First-principles data

* Zr2BN in #166: r2SCAN+rVV10 total magnetic moment per atom 0.00 μB per atom
* AgCdI3 in #9: hybrid DFT (HSE06) total magnetic moment per atom 0.00 μB per atom
* BeAl2O4 in #62: DFT (r2SCAN) total magnetic moment per atom 0.00 μB per atom
* SrNiInSn3 in #63: DFT (r2SCAN) total magnetic moment per atom 0.00 μB per atom
* BrCl in Cmcm: r2SCAN+rVV10 total magnetic moment per atom 0.00 μB per atom
* CdSiN2 in #122: DFT (r2SCAN) total magnetic moment per atom 0.00 μB per atom
* BaSr2SiO in #74: DFT (r2SCAN) total magnetic moment per atom 0.00 μB per atom
* Pb6Bi in R-3m: r2SCAN+rVV10 total magnetic moment per atom 0.00 μB per atom
* ordered Rb0.5K0.5CuH2 in #44: DFT (r2SCAN) total magnetic moment per atom 0.00 μB per atom
* CsBeH3 in Pmmn: r2SCAN+rVV10 total magnetic moment per atom 0.00 μB per atom
* WMnP2 in P63/mmc: DFT (r2SCAN) total magnetic moment per atom 0.00 μB per atom
* Cs2SnH2Cl4 in C2/m: DFT (r2SCAN) total magnetic moment per atom 0.00 μB per atom
* BiAl2Se4 in #126: r2SCAN+rVV10 total magnetic moment per atom 0.00 μB per atom
* zinc-blende CdS in F-43m: hybrid DFT (HSE06) total magnetic moment per atom 0.00 μB per atom
* L12 LuAl3 in #221: r2SCAN+rVV10 total magnetic moment per atom 0.00 μB per atom
* ScIr3B in #221: DFT (r2SCAN) total magnetic moment per atom 0.00 μB per atom
* TlTaBr5Cl3 in #1: r2SCAN+rVV10 total magnetic moment per atom 0.00 μB per atom
* CaVO3Cl in #62: DFT (r2SCAN) total magnetic moment per atom 0.00 μB per atom
* Li4TiGeO6 in #15: DFT (r2SCAN) total magnetic moment per atom 0.00 μB per atom
* Na2HgSiS4 in #82: r2SCAN+rVV10 total magnetic moment per atom 0.00 μB per atom
* ThZr2GeO8 in #121: DFT (r2SCAN) total magnetic moment per atom 0.00 μB per atom
* XeCl2 in #139: r2SCAN+D3 total magnetic moment per atom 0.00 μB per atom
* Sr2CuInO3S in P4/nmm: DFT (r2SCAN) total magnetic moment per atom 0.00 μB per atom
* Pb3SI3Br in #11: HSE06+D3 total magnetic moment per atom 0.00 μB per atom
* BaCdS2 in Cmcm: DFT (r2SCAN) total magnetic moment per atom 0.00 μB per atom
* Ga3SbO7 in #161: DFT (r2SCAN) total magnetic moment per atom 0.00 μB per atom
* NaCdAs in #62: DFT (PBE) total magnetic moment per atom 0.00 μB per atom
* NaTl2Bi in #225: DFT (r2SCAN) total magnetic moment per atom 0.00 μB per atom
* Sb2PoSe2 in #166: rev-vdW-DF2 total magnetic moment per atom 0.00 μB per atom
* AcSbTe3Se in #129: r2SCAN+rVV10 total magnetic moment per atom 0.00 μB per atom
* Sc6Ir7Al16 in #225: DFT (r2SCAN) (remark: the magnetic order is undecided) total magnetic moment per atom 0.03 μB per atom
* CaZr2TiN4 in #65: DFT (r2SCAN) total magnetic moment per atom 0.00 μB per atom